| Crystal | Space group | Case | Theory | Remark | Result |
|---|---|---|---|---|---|
| Na3TmBr6 | C2 | - | r2SCAN+rVV10 | 4f levels left out | energy above hull 4 meV/atom; density 4.03 g/cm³ |
| Ag2 Cl6 Mo1 Tl1 | R3̄, no. 148 | - | r2SCAN+U+rVV10 | - | formation energy -0.98 eV per atom |
| Ni3 Zn4 | P6₃/m, no. 176 | - | DFT-r2SCAN | metallic, and in good metals electrons carry most of the heat | bulk over shear modulus 2.56; longitudinal sound speed 5.15 km/s; transverse sound speed 2.61 km/s; mean sound speed 2.92 km/s; Debye temperature 381 K; minimum lattice thermal conductivity 1.1 W/(m K) |
| Bi1 Eu2 O6 V1 | Cmc2₁, no. 36 | europium-151 Mössbauer spectra | DFT-r2SCAN | - | isomer shift against EuF3 (Eu) -9.5 mm/s; quadrupole coupling (Eu) 12.85 mm/s; field gradient Vzz (Eu) 10.2 ×10²¹ V/m²; field gradient's asymmetry (Eu) 1 |